compound  space group  case  functional  remark  result
HfO(C2O4)  I-4m2, tetragonal  -  r2SCAN+rVV10  -  formation energy -1.8 eV/atom
MgHf3Mo  P4/mmm, tetragonal  -  r2SCAN meta-GGA  -  atomic volume 21 Å^3/atom
SiTeSe  P2_1/c, monoclinic  -  r2SCAN+rVV10  -  computed band gap 1.5 eV
ThMn4Al8  I4/mmm, tetragonal  (101) facet  r2SCAN meta-GGA  -  surface energy σ 1.6 J/m²
NbV2O7  Pa-3  -  r2SCAN meta-GGA  -  modulus of rigidity (G) 36 GPa; tensile modulus 95 GPa
MgAuInS2  P21/m  -  r2SCAN+rVV10  -  calculated density 6.32 g/cm^3; formation energy ΔE_cp relative to the most competing phases 73 meV atom⁻¹; cohesive energy (E_coh) 3.80 eV/atom; density of states at the Fermi level 0.07 per eV per atom
Nb4VN6  P-6c2, hexagonal  -  DFT (PBEsol)  -  magnetization M 0.1 μB per atom
Ra3SrSi2O8  C2/c, monoclinic  -  r2SCAN meta-GGA  -  formation energy -3.2 eV/atom
Rb2HgP  R-3m  -  HSE06 hybrid DFT  -  computed band gap 0.0 eV
La2PdIrO6  P21/m  -  r2SCAN meta-GGA  -  atomic volume 13 Å^3/atom
Pt2GaSe5F  Cmc2_1, orthorhombic  -  r2SCAN+rVV10  -  magnetization M 0.0 μB per atom
CsScO2  Cmce, orthorhombic  (010) facet  r2SCAN meta-GGA  -  surface energy σ 0.2 J/m²
LaNbS4  P2_1/c, monoclinic  -  r2SCAN+rVV10  -  atomic volume 22 Å^3/atom
IrWO5  P2_1, monoclinic  -  r2SCAN+rVV10  the magnetic order is undecided  maximum atomic magnetic moment μ_max 0.27 μB; spontaneous magnetization 0.06 T; unsigned degree of spin polarisation at E_F 41 %; energy gain of the FM state over the most stable alternative spin configuration 0.2 meV per magnetic atom
SrCu2RhN3  Pm, monoclinic  -  r2SCAN meta-GGA  -  calculated density 4.86 g/cm^3; formation energy ΔE_cp relative to the most competing phases 43 meV atom⁻¹; cohesive energy (E_coh) 4.44 eV/atom; density of states at the Fermi level 0.25 per eV per atom
AlW3Mo2O12  Cmmm, orthorhombic  -  r2SCAN+U  -  maximum atomic magnetic moment μ_max 1.64 μB; spontaneous magnetization 0.00 T; energy gain of the FM state over the most stable alternative spin configuration -7 meV per magnetic atom
MnAuSi2  Amm2, orthorhombic  -  r2SCAN meta-GGA  -  formation energy 0.0 eV/atom
Fe3GaSn2  P6/mmm, hexagonal  -  r2SCAN meta-GGA  -  atomic volume 17 Å^3/atom
hexacelsian (barium aluminum silicate)  P-3, trigonal  -  diffusion Monte Carlo on cohesion (with LDA's fixed nodes)  -  E_coh (DMC) 6.52 eV/atom
YNb3O6  Immm, orthorhombic  -  r2SCAN meta-GGA  -  calculated density 6.26 g/cm^3; formation energy ΔE_cp relative to the most competing phases 87 meV atom⁻¹; cohesive energy (E_coh) 6.95 eV/atom
TlCu2AsS4  I-42m, tetragonal  -  r2SCAN+rVV10  -  calculated density 5.35 g/cm^3; formation energy ΔE_cp relative to the most competing phases 127 meV atom⁻¹; cohesive energy (E_coh) 3.45 eV/atom
Li8Mn3Si4O15  P2_1, monoclinic  -  r2SCAN+U  -  atomic volume 10 Å^3/atom
FeTiSnO6  P-1  -  r2SCAN+U+rVV10  -  computed band gap 1.8 eV
YFe3Si2  P6/mmm, hexagonal  (21-31) facet  r2SCAN meta-GGA  -  surface energy σ 2.0 J/m²